DD-PBE0 on HSE06 geometries gives a S dopant on an O site paired with a Na dopant on a Zn site in zincite (ZnO) (charge 0, spin 1/2, about C3v symmetry, nucleus: Na with 4 O at 2.13 to 2.54 Å and 1 S at 2.60 Å, part of the defect, 2.6 Å from the atom with the most spin) (remark: this charge is never the stable one) a quadrupole coupling eQVzz/h of ²³Na of 7.60 MHz and a net spin on the atom (in its Voronoi cell) of 0.027 electrons.